Computed values

A Si_Sb center in LaFe4Sb12 (Im-3, No. 204) (4.17% Si substitution) was studied in PBE (remark: doubtful), where its density of states within about 0.4 eV of the Fermi level equals 0.444 states/eV per atom and its spin polarisation near the Fermi level equals -48.67 %.
A Na dopant on a Sc site in orthorhombic magnesium scandium germanide MgScGe₂ (Amm2, #38) (25% Na) was studied in PBEsol, where its density of states within about 0.4 eV of the Fermi level equals 0.416 states/eV per atom.
Mg3CoSi2O8 (Pmc2_1, No. 26) was studied in WC (remark: doubtful), where its density of states within about 0.4 eV of the Fermi level equals 0.255 states/eV per atom and its spin polarisation near the Fermi level equals -99.96 %.
RuCo4Si10 (C2/m, No. 12) was studied in PBE, where its density of states within about 0.4 eV of the Fermi level equals 0.422 states/eV per atom.
TiMoSe4 (P-6m2, No. 187) was studied in optB88-vdW, where its density of states within about 0.4 eV of the Fermi level equals 0.289 states/eV per atom.
A Zn_Al center (next to 10 Al and 3 Co) in Co2Al5 (P6_3/mmc, No. 194) (1-in-20 replacement) was studied in PBEsol (remark: doubtful: the average over energy may be far from the value at the Fermi level itself, and can even change the other way), where its density of states within about 0.4 eV of the Fermi level equals 0.367 states/eV per atom.
Within r²SCAN, a P_Si center (site 6 of 8) in SnSi2 (Cm, No. 8) (4.17% P substitution) is found to have a density of states within about 0.4 eV of the Fermi level of 0.123 states/eV per atom.
Within vdW-DF, W3Ge2Si4 (Fmm2, No. 42) is found to have a density of states within about 0.4 eV of the Fermi level of 0.181 states/eV per atom.
Within r²SCAN, a Bi_Pb center in PbGe (F-43m, No. 216) (25% Bi substitution) is found to have a density of states within about 0.4 eV of the Fermi level of 0.250 states/eV per atom.
Within LDA, a Sb_Mo center in TaMoS4 (P-6m2, No. 187) (1-in-4 replacement) (remark: doubtful) is found to have a density of states within about 0.4 eV of the Fermi level of 0.462 states/eV per atom.
Within rev-vdW-DF2, ScGeSbTe4 (Cm) (remark: doubtful) is found to have a density of states within about 0.4 eV of the Fermi level of 0.126 states/eV per atom.
Within PBEsol, Mn substituting for V in V2N3 (P-3m1) (1 in 14) (remark: doubtful) is found to have a density of states within about 0.4 eV of the Fermi level of 0.455 states/eV per atom.
A N_C center in ordered Si1.5Ge0.5C (I-4m2, No. 119) (1-in-10 replacement) was studied in PBE, where its density of states within about 0.4 eV of the Fermi level equals 0.219 states/eV per atom.
As substituting for P in ZrRuP (Pnma) (1 in 8) was studied in rev-vdW-DF2, where its density of states within about 0.4 eV of the Fermi level equals 0.554 states/eV per atom.
VN (P6_3/mmc, No. 194) was studied in r²SCAN, where its density of states within about 0.4 eV of the Fermi level equals 0.339 states/eV per atom.
A Ti_Co[0] center (6-fold site) in Ti4Co7Ge6 (Im-3m, No. 229) (simulation box of 34 atoms) was studied in r²SCAN, where its density of states within about 0.4 eV of the Fermi level equals 0.544 states/eV per atom.